DFT results

DFT-PBEsol gives the (0001) surface of Ta2NbCo9 in R-3m (12.3 Å thick film) an average DOS within approximately ±0.2 eV of the Fermi level of 1.012 states/eV per atom, an electron spin polarization in an energy window around E_F of -25.22 % and a highest spin magnetic moment among all atomic sites of 1.074 μB. PET-MAD-S 1.6 (machine-learned potential) gives the (100) surface of ZrRuAl in Cmcm (4.1 Å thick film) a surface energy γ of 2.10 J/m2. DFT-HSE06 gives a (10-10) film of Fe3Ga (film thickness ~13 Å) a magnetic moment per atom of 2.02 μB/atom. DFT-PBEsol gives a neutral Pt vacancy in Mo6PtAg in Pm-3 (32-atom cell) an average DOS within approximately ±0.4 eV of the Fermi level of 0.900 states/eV per atom. PBE0 predicts that Sc on the Sr site (7-fold site) in Sr4HgPb2 in R-3m (1 in every 16 substituted) has a highest spin magnetic moment among all atomic sites of 0.175 μB. DFT-HSE06 predicts that Ag2Al2Se3S in C2 has a modulus of rigidity (Hill average) of 20.10 GPa, a VRH Young's modulus of 54.08 GPa, an energy of mixing ΔE_mix (reference states: AgAlS2 and AgAlSe2, both in space group I-42d) of 3.451 meV per atom, a Hill-averaged Poisson ratio of 0.345, a polycrystalline P-wave velocity of 4.255 km s⁻¹ and a v_t (polycrystal) of 2.070 km s⁻¹. DFT-r2SCAN predicts that F on the O site in MgCoO3 in R-3 (1 in every 24 substituted) has a lattice constant a of 4.884 angstrom, a cell parameter along the c axis of 13.57 angstrom, an average bond length at the dopant site (4 nearest neighbors) of 2.055 angstrom and a relative change in mean atomic volume of 0.575 %. DFT-r2SCAN gives Mg2InN in R-3m (remark: doubtful) an average DOS within approximately ±0.4 eV of the Fermi level of 0.211 states/eV per atom. DFT-PBEsol predicts that the (100) surface of SrAu2SiSe4 in I222 (16.4 Å thick film) has a calculated band-gap energy of 0.94 eV. DFT-HSE06 gives FrZnAs in P6_3/mmc a calculated largest gap near E_F of 0.659 eV and a calculated occupied-unoccupied gap of 0.659 eV. DFT-PBEsol gives Cd on the Tl site in Cs2TlVSe4 in I-42m (1 in every 4 substituted) a net spin magnetization integrated over the cell of 1 μB and a highest spin magnetic moment among all atomic sites of 0.473 μB. DFT-HSE06 predicts that a (100) film of V3Ga2 (thickness ~10 Å, In replacing the outermost Ga atoms) has an average DOS within approximately ±0.2 eV of the Fermi level of 0.508 states/eV per atom. DFT-r2SCAN gives La2NiZnO6 in R-3 a formation energy of -2.59 eV atom⁻¹. DFT-PBEsol predicts that a neutral Ba-site vacancy in BaCe2ZnS5 in I4/mcm (36-atom host supercell) has an avg. 1NN radial relaxation around the defect (+ outward, − inward) of 0.092 angstrom and a largest displacement of a host atom of 0.130 angstrom. DFT-PBEsol gives InGa3P3Sb in Cm a cell volume per atom of 23.4 Å³/atom. HISS gives the (010) surface of AgSnInSe3 in Cmcm (13.4 Å thick film) a calculated direct band gap of 1.925 eV. DFT (LDA) gives a neutral Ni-on-Si antisite in orthorhombic TiNiSi in Pnma (24-atom host supercell) an average DOS within approximately ±0.4 eV of the Fermi level of 0.723 states/eV per atom. DFT-PBEsol predicts that Ag on the Mn site in β-Mn3Al9Si (1 in every 6 substituted) (remark: doubtful: the moment doesn't fit the electron count, so bands are partly filled on this k-mesh) has a calculated occupied-unoccupied gap of 0.000 eV. DFT-HSE06 gives As on the Ti site in Ti3InN in Pm-3m (1 in every 24 substituted) a calculated occupied-unoccupied gap of 0.000 eV. DFT-r2SCAN gives Sb on the Si site in A15 trichromium silicide (1 in every 8 substituted) a ΔE_sub of 2.64 eV. DFT-r2SCAN predicts that the (11-20) surface of YScCS in R3m (5.3 Å thick film) has a CBM depth below vacuum of 2.88 eV. DFT-PBEsol gives a neutral Nb-site vacancy in Mg4NbPd5 in P4/mmm (40-site supercell, all Δμ = 0 relative to the elemental phases) an E_f of 2.20 eV. r2SCAN+rVV10 predicts that a neutral Se vacancy (site 1 of 3) in TaW3S2Se6 in Pmm2 (24-atom cell, from the pure elements) has an E_f of 3.39 eV. DFT-r2SCAN predicts that a neutral As-site vacancy (site 1 of 2) in Al7P5As2 in R3m (56-atom host supercell) (remark: doubtful: the moment doesn't fit the electron count, so bands are partly filled on this k-mesh) has a net spin magnetization integrated over the cell of 0.778 μB and a highest spin magnetic moment among all atomic sites of 0.077 μB. DFT-PBEsol gives Co8Fe3Ru3Ni2 in Fmm2 a cell volume per atom of 10.9 Å³/atom. DFT-PBEsol predicts that KRbNbBr2I4 in C2 has a cell volume per atom of 36.1 Å³/atom. PBEsol+DMFT gives a vanadium substitutional (site 2 of 3) in open-framework silicon (Si24) (1 in every 36 substituted) a highest long-lived on-site d-electron moment in the paramagnetic (PM) phase of 3.000 μB and an instantaneous d-shell moment (maximum over sites) of 3.305 μB. DFT-r2SCAN predicts that the (10-10) surface of Pd2Ag7 in P-31m (12.8 Å thick film) has an average nearest-neighbor distance ⟨d_NN⟩ of 2.801 angstrom, an extent of the slab's atomic coordinates along the surface normal of 11.47 angstrom and a shortest nearest-neighbor distance of 2.729 angstrom. DFT-PBEsol gives Sc5IrIn4 in P4/mmm an electron spin polarization in an energy window around E_F of 7.05 %, a modulus of rigidity (Hill average) of 42.71 GPa, a VRH Young's modulus of 109.5 GPa, an elastic constant C11 of 120.4 GPa, an elastic constant C12 of 57.02 GPa and an elastic constant C13 of 70.78 GPa. r2SCAN+D3(BJ) gives As8Se3 in R-3m a lattice constant a of 3.745 angstrom and a cell parameter along the c axis of 61.06 angstrom. DFT-PBEsol gives a neutral Gd interstitial in Gd4RhIn in F-43m (24-atom cell) (remark: doubtful: the result may have an error that comes from the set-up or the analysis) a largest displacement of a host atom of 2.039 angstrom. r2SCAN+rVV10 gives a neutral S-on-Se antisite (site 3 of 4) in ordered GeS0.375Se0.625 in P1 (32-atom host supercell) an avg. 1NN radial relaxation around the defect (+ outward, − inward) of -0.081 angstrom and a largest displacement of a host atom of 0.090 angstrom.